Calculated properties

With r2SCAN meta-GGA, we obtain for ThPtBe in P-6m2 a crystallographic density D_x of 12.27 g/cm^3, an energy relative to the most stable decomposition products of 111 meV/atom, a cohesion energy of 5.95 eV/atom and a DOS(E_F) of 0.88 per eV per atom.
Calculations on LiIn2Ga in P4/mmm with r2SCAN meta-GGA yield a crystallographic density D_x of 6.16 g/cm^3, a cohesion energy of 2.46 eV/atom and a DOS(E_F) of 0.343 per eV per atom.
Calculations on LiIn3Br6 in P21/c with a fit to the RPA's screening (on r²SCAN's bands) yield an inverse screening length of 1.17 Å⁻¹.
Calculations on ZnIBr in P3m1 with r²SCAN+rVV10 yield a formation energy per atom of -0.6 eV/atom.